Calculated properties

- pristine (001) facet of monoclinic-phase HfO2, ordered monolayer of the carboxylic acid C11H5F17O2 (R-COOH → RCOO* + H*, R = 1H,1H,2H,2H-perfluorodecyl, H* on a surface anion), 1-molecule cell, 3.79 molecules/nm²: rev-vdW-DF2 (remark: this kind of calculation missed its lab check; includes a rearrangement of the surface) monolayer thickness (from the uncoated surface's top atom to the molecules', not counting H) 14.4 Å
- bare W(110), ordered monolayer of the thiol C12H26S (R-SH → RS* + ½ H2, R = dodecyl), 4.04 molecules per nm², 2 per cell: rev-vdW-DF2 (remark: this kind of calculation missed its lab check) monolayer thickness (from the uncoated surface's top atom to the molecules', not counting H) 12.8 Å
- α-Al2O3 (surface orientation (0001), no adsorbates), ordered monolayer of the sulfonic acid C10H5F17O3S (R-SO3H → RSO3* + H*, R = 1H,1H,2H,2H-perfluorodecyl, H* on a surface anion), 2-molecule cell, 3.41 molecules/nm²: rev-vdW-DF2 (remark: this kind of calculation missed its lab check) monolayer thickness (from the uncoated surface's top atom to the molecules', not counting H) 14.2 Å